Simulation summary

nickel monosilicide (space group Pnma), C at a vacancy trap on the Si sublattice, C adjacent to 5 Ni
functional: RPBE on rescaled r2SCAN geometries
remark: not checked against measurements
interstitial C–vacancy binding energy without zero-point correction (positive = attractive): 1.27 eV
trapping energy of interstitial carbon at the vacancy (positive if trapping is favourable, including r2SCAN zero-point energy): 1.31 eV

gold (space group Fm3̄m), C at a vacancy trap site, C adjacent to 5 Au
functional: PBEsol on rescaled r2SCAN geometries
remark: not checked against measurements
interstitial C–vacancy binding energy without zero-point correction (positive = attractive): 0.24 eV
trapping energy of interstitial carbon at the vacancy (positive if trapping is favourable, including r2SCAN zero-point energy): 0.26 eV